DFT results

crystal  space group  system  functional  remark  result
Mg$_{3}$Zn$_{18}$S$_{9}$P$_{2}$Te$_{10}$  Cm  pair in the close arrangement  r2SCAN meta-GGA  doubtful: the k-mesh, or the interpolation on it, may be too coarse  pair interaction energy (negative = attractive) 0.104 eV
Ca2CdAsBi  Cmc21  -  HSE06 hybrid DFT  -  mean atomic volume 28.9 Å³ per atom
(10$\bar{1}$1) Mg$_{2}$Rh$_{3}$Ge$_{2}$ surface  R$\bar{3}$m  10.9 Å thick  r2SCAN meta-GGA  -  mean NN distance 2.507 Å; slab thickness between the outermost nuclei 9.677 Å; separation of the closest pair of atoms 2.382 Å
Zr3PdNiCuAl3  P-6  -  HSE06 hybrid DFT  -  density of electronic states g(E) within roughly 0.4 eV on either side of the Fermi level 0.462 states/eV per atom